According to rMS-RPBEl, Al6 Ni3 Pt2 Ti1 (space group Amm2) (+2.25% uniaxial strain along [100]) (remark: doubtful: the average over energy may be far from the value at the Fermi level itself, and can even change the other way) has a density of states within about 0.4 eV of the Fermi energy of 0.451 states/eV per atom.

According to rMS-RPBEl, WMoTe4 (space group Cmm2) (remark: doubtful: it includes the strain energy of another functional's geometry) has a formation energy from the elements of -0.18 eV per atom.

At the r2SCAN+D3(BJ) level, Mo3 S2 Se4 (space group Cm) (+2.25% biaxial strain in the (001) plane) shows a cell length a of 13.17 angstrom, a cell length b of 3.333 angstrom, a c of 9.899 angstrom, a mass per unit volume of 6.073 g cm⁻³, a mean distance to the closest neighbouring atom of 2.454 angstrom and a shortest Se nearest-neighbour distance of 2.515 angstrom.

According to revTPSS, B4 Cr1 La1 (space group Cmmm) (remark: doubtful: it includes the strain energy of another functional's geometry) has a formation energy from the elements of -0.49 eV per atom.